Relaxed structures from a DFT study of HfO2 (Pca21); polar orthorhombic structure, axes b < c < a, in tension along [001]

They can include metastable forms, forms that only their symmetry keeps from distorting, and reference structures, such as a clean host or a free molecule. Many lattices were held, and may come from another functional.

The crystal (HfO2), relaxed in r2SCAN with its tensile strain held at 1% and its other strains free:
{"group": "Pca2_1", "cell": {"a": 5.227, "b": 5.013, "c": 5.103}, "sites": [["Hf", "4a", 0.0332, 0.2675, 0.2494], ["O", "4a", 0.1335, 0.0699, 0.6085], ["O", "4a", 0.2334, 0.5394, 0.9991]]}

The crystal (HfO2), relaxed in r2SCAN with its tensile strain held at 2.5% and its other strains free:
{"group": "Pca2_1", "cell": {"a": 5.213, "b": 4.992, "c": 5.178}, "sites": [["Hf", "4a", 0.0336, 0.7677, 0.2502], ["O", "4a", 0.1344, 0.5688, 0.6073], ["O", "4a", 0.2329, 0.0394, 0.9995]]}

The crystal (HfO2), relaxed in r2SCAN with its tensile strain held at 5% and its other strains free:
{"group": "Pca2_1", "cell": {"a": 5.194, "b": 4.957, "c": 5.305}, "sites": [["Hf", "4a", 0.0345, 0.2681, 0.2504], ["O", "4a", 0.1348, 0.0681, 0.6076], ["O", "4a", 0.232, 0.5398, 0.999]]}

The crystal (HfO2), relaxed in r2SCAN with its tensile strain held at 7.5% and its other strains free:
{"group": "Pca2_1", "cell": {"a": 5.185, "b": 4.912, "c": 5.431}, "sites": [["Hf", "4a", 0.0358, 0.7701, 0.2477], ["O", "4a", 0.1336, 0.57, 0.614], ["O", "4a", 0.2327, 0.0413, 0.9953]]}

The crystal (HfO2), relaxed in r2SCAN with its tensile strain held at 10% and its other strains free:
{"group": "Pca2_1", "cell": {"a": 5.184, "b": 4.839, "c": 5.557}, "sites": [["Hf", "4a", 0.035, 0.7765, 0.2369], ["O", "4a", 0.1301, 0.5792, 0.6357], ["O", "4a", 0.2408, 0.0478, 0.9844]]}

The crystal (HfO2), relaxed in r2SCAN with its tensile strain held at 8.75% and its other strains free:
{"group": "Pca2_1", "cell": {"a": 5.178, "b": 4.884, "c": 5.494}, "sites": [["Hf", "4a", 0.0358, 0.2723, 0.2441], ["O", "4a", 0.1326, 0.0731, 0.6211], ["O", "4a", 0.2358, 0.5439, 0.9919]]}

The crystal (HfO2), relaxed in r2SCAN with its tensile strain held at 9.38% and its other strains free:
{"group": "Pca2_1", "cell": {"a": 5.177, "b": 4.867, "c": 5.526}, "sites": [["Hf", "4a", 0.0353, 0.2739, 0.2412], ["O", "4a", 0.1317, 0.0755, 0.6269], ["O", "4a", 0.2379, 0.5458, 0.989]]}

The crystal (HfO2), relaxed in r2SCAN with its tensile strain held at 9.69% and its other strains free:
{"group": "Pca2_1", "cell": {"a": 5.179, "b": 4.855, "c": 5.542}, "sites": [["Hf", "4a", 0.0349, 0.775, 0.2393], ["O", "4a", 0.1311, 0.5771, 0.6307], ["O", "4a", 0.2391, 0.0468, 0.987]]}

The crystal (HfO2), relaxed in r2SCAN with its tensile strain held at 9.11% and its other strains free:
{"group": "Pca2_1", "cell": {"a": 5.177, "b": 4.874, "c": 5.512}, "sites": [["Hf", "4a", 0.0354, 0.2732, 0.2425], ["O", "4a", 0.1322, 0.0744, 0.6242], ["O", "4a", 0.237, 0.545, 0.9903]]}

The crystal (HfO2), relaxed in PBEsol with its tensile strain held at 1% and its other strains free:
{"group": "Pca2_1", "cell": {"a": 5.214, "b": 5.004, "c": 5.09}, "sites": [["Hf", "4a", 0.0334, 0.2678, 0.2485], ["O", "4a", 0.133, 0.071, 0.6086], ["O", "4a", 0.2346, 0.5405, 0.9998]]}

The crystal (HfO2), relaxed in PBEsol with its tensile strain held at 2.5% and its other strains free:
{"group": "Pca2_1", "cell": {"a": 5.199, "b": 4.984, "c": 5.165}, "sites": [["Hf", "4a", 0.0337, 0.268, 0.2494], ["O", "4a", 0.1341, 0.0697, 0.6071], ["O", "4a", 0.234, 0.5405, 0.0005]]}

The crystal (HfO2), relaxed in PBEsol with its tensile strain held at 5% and its other strains free:
{"group": "Pca2_1", "cell": {"a": 5.179, "b": 4.948, "c": 5.291}, "sites": [["Hf", "4a", 0.0345, 0.2684, 0.2496], ["O", "4a", 0.1346, 0.0693, 0.6073], ["O", "4a", 0.2334, 0.5411, 0.0001]]}

The crystal (HfO2), relaxed in PBEsol with its tensile strain held at 7.5% and its other strains free:
{"group": "Pca2_1", "cell": {"a": 5.166, "b": 4.904, "c": 5.417}, "sites": [["Hf", "4a", 0.0357, 0.7703, 0.2475], ["O", "4a", 0.1333, 0.5711, 0.6124], ["O", "4a", 0.2343, 0.043, 0.9971]]}

The crystal (HfO2), relaxed in PBEsol with its tensile strain held at 10% and its other strains free:
{"group": "Pca2_1", "cell": {"a": 5.166, "b": 4.832, "c": 5.543}, "sites": [["Hf", "4a", 0.0354, 0.2761, 0.2384], ["O", "4a", 0.1302, 0.0787, 0.6312], ["O", "4a", 0.2402, 0.5484, 0.9874]]}

The crystal (HfO2), relaxed in PBEsol with its tensile strain held at 8.75% and its other strains free:
{"group": "Pca2_1", "cell": {"a": 5.161, "b": 4.875, "c": 5.48}, "sites": [["Hf", "4a", 0.0357, 0.2724, 0.2442], ["O", "4a", 0.1324, 0.0738, 0.619], ["O", "4a", 0.2365, 0.5452, 0.9937]]}

The crystal (HfO2), relaxed in PBEsol with its tensile strain held at 12.5% and its other strains free:
{"group": "Pca2_1", "cell": {"a": 5.231, "b": 4.608, "c": 5.669}, "sites": [["Hf", "4a", 0.029, 0.2906, 0.2033], ["O", "4a", 0.121, 0.1012, 0.7005], ["O", "4a", 0.2498, 0.5596, 0.9532]]}

The crystal (HfO2), relaxed in PBEsol with its tensile strain held at 9.2% and its other strains free:
{"group": "Pca2_1", "cell": {"a": 5.161, "b": 4.863, "c": 5.503}, "sites": [["Hf", "4a", 0.0357, 0.2734, 0.2427], ["O", "4a", 0.1317, 0.0752, 0.6223], ["O", "4a", 0.2376, 0.5462, 0.992]]}

The crystal (HfO2), relaxed in RPBE with its tensile strain held at 1% and its other strains free:
{"group": "Pca2_1", "cell": {"a": 5.329, "b": 5.085, "c": 5.186}, "sites": [["Hf", "4a", 0.0337, 0.2343, 0.2523], ["O", "4a", 0.1364, 0.4358, 0.6044], ["O", "4a", 0.2251, 0.9656, 0.0003]]}

The crystal (HfO2), relaxed in RPBE with its tensile strain held at 2.5% and its other strains free:
{"group": "Pca2_1", "cell": {"a": 5.32, "b": 5.064, "c": 5.263}, "sites": [["Hf", "4a", 0.0345, 0.7657, 0.2529], ["O", "4a", 0.137, 0.5632, 0.604], ["O", "4a", 0.224, 0.034, 0.0001]]}

The crystal (HfO2), relaxed in RPBE with its tensile strain held at 5% and its other strains free:
{"group": "Pca2_1", "cell": {"a": 5.319, "b": 5.025, "c": 5.391}, "sites": [["Hf", "4a", 0.0368, 0.2341, 0.2536], ["O", "4a", 0.1372, 0.4387, 0.6052], ["O", "4a", 0.2199, 0.9678, 0.9981]]}

The crystal (HfO2), relaxed in RPBE with its tensile strain held at 3.75% and its other strains free:
{"group": "Pca2_1", "cell": {"a": 5.318, "b": 5.045, "c": 5.327}, "sites": [["Hf", "4a", 0.0356, 0.7658, 0.2534], ["O", "4a", 0.1372, 0.5621, 0.6043], ["O", "4a", 0.2221, 0.0331, 0.9993]]}

The crystal (HfO2), relaxed in RPBE with its tensile strain held at 4.37% and its other strains free:
{"group": "Pca2_1", "cell": {"a": 5.318, "b": 5.035, "c": 5.359}, "sites": [["Hf", "4a", 0.0362, 0.7658, 0.2536], ["O", "4a", 0.1373, 0.5617, 0.6047], ["O", "4a", 0.2211, 0.0327, 0.9988]]}

The crystal (HfO2), relaxed in RPBE with its tensile strain held at 5.63% and its other strains free:
{"group": "Pca2_1", "cell": {"a": 5.325, "b": 5.014, "c": 5.424}, "sites": [["Hf", "4a", 0.0378, 0.2341, 0.2537], ["O", "4a", 0.1371, 0.4393, 0.6063], ["O", "4a", 0.2181, 0.9687, 0.997]]}

The crystal (HfO2), relaxed in RPBE with its tensile strain held at 5.94% and its other strains free:
{"group": "Pca2_1", "cell": {"a": 5.331, "b": 5.009, "c": 5.44}, "sites": [["Hf", "4a", 0.0386, 0.766, 0.2541], ["O", "4a", 0.1373, 0.5601, 0.6066], ["O", "4a", 0.2167, 0.0305, 0.9963]]}

The crystal (HfO2), relaxed in RPBE with its tensile strain held at 5.32% and its other strains free:
{"group": "Pca2_1", "cell": {"a": 5.322, "b": 5.019, "c": 5.408}, "sites": [["Hf", "4a", 0.0373, 0.7659, 0.2537], ["O", "4a", 0.1372, 0.561, 0.6058], ["O", "4a", 0.2189, 0.0317, 0.9975]]}
